crystal; system; theory; remark; TS Si···H distance (bond cleavage) [Å]; abs(ν_imag) at the TS, rigid slab [cm-1]; transition-state net Bader charge of the adsorbate [e]; zero-point energy correction to the forward activation energy [eV]
splitting of surface-bound SiH3N(CH3)2 into adsorbed SiH2N(CH3)2 and one hydrogen adatom on the silicon-terminated (10-12) face of NbSi2 precovered with 6.5 bromine atoms per square nanometer; 1.53 nm² surface supercell; rev-vdW-DF2; "the surface itself rearranges; the layer rearranges into a higher form than its reference, and a lower one may exist; getting through the layer probably has a higher barrier"; 2.06; 180; -0.61; -0.01
reaction SiH4* → SiH3* + H* on Si-terminated CoSi2(111) precovered with 3.4 (EtCp) per nm²; 1.49 nm² surface supercell; rev-vdW-DF2; "the layer has a lower arrangement that the search missed; the barrier may be too high, as the path starts above the reactants' lowest state; DFT didn't follow the whole path"; 1.54; 27; -0.01; -0.01
the reaction SiHCl3* → SiCl3* + H* on Si-terminated MnP-type RhSi(011) (axes b < a < c) precovered with 10.1 F per nm²; 1.58 nm² cell; rev-vdW-DF2; "the layer has a lower arrangement that the search missed; the surface itself rearranges; counts from the reactant's rearranged layer; the top may be too high, as its layer is in a higher form than the reactant's; may include a further rebuilding of the surface"; 1.80; 136; 0.17; -0.07